Calculated properties

AM05 gives GaB3N3P [Amm2] (remark: doubtful: it includes the strain energy of another functional's geometry) an E_form of -0.3 eV per atom.